With r2SCAN+rVV10, we obtain for Zr3Br2Cl4 in P3m1, trigonal a hole mass (in the ab plane) of 0.45 m_e.
Calculations on LaNi2Pt3 in P6/mmm with r²SCAN yield a field gradient Vzz (La) of 8.28 ×10²¹ V/m², a field gradient's asymmetry (La) of 0.00, a quadrupole coupling size (La) of 41.2 MHz, a highest NQR line (La) of 8.83 MHz, a field gradient Vzz (Ni) of 1.56 ×10²¹ V/m² and a field gradient's asymmetry (Ni) of 0.00.
With r2SCAN+rVV10, we obtain for BaAg2GaSe4 in I222 an interband ε2 (0.5 eV) of 12, an interband ε2 (0.75 eV) of 7.8, an interband ε2 (1 eV) of 5.6, an interband ε2 (1.25 eV) of 3.6, an interband ε2 (1.5 eV) of 3.4 and an interband ε2 (2 eV) of 2.0.
Calculations on RhBi2 in P21/c, monoclinic with r²SCAN yield a mean interband ε2 from 800 to 2500 nm of 36.